Computed values

- Zr4Al3 in P6/mmm, exactly stoichiometric: r²SCAN + transition-state theory with r²SCAN vibrations (remark: this method missed its lab check on diffusion in compounds; leaves out a mechanism that could be faster; uses lower magnetic states in which it wasn't relaxed; a lower path may exist) local Arrhenius slope −k_B ∂ln D/∂(1/T) at 300 °C for net-transport, non-tracer D of Zr within the basal plane 4.94 eV, log10[D_Zr (cm² s⁻¹)] for net mass transport, not tracer diffusion, at 100 °C, ⊥ c -66.9, log10[D_Zr (cm² s⁻¹)] for net mass transport, not tracer diffusion, at 300 °C, ⊥ c -43.6, log10[D_Zr (cm² s⁻¹)] for net mass transport, not tracer diffusion, at 400 °C, ⊥ c -37.2, pre-exponential factor of the net-transport (non-tracer) diffusion coefficient of Zr in the basal plane 0.7 cm²/s, activation volume for net-transport (non-tracer) diffusion of Zr in the basal plane 0.80 atomic volumes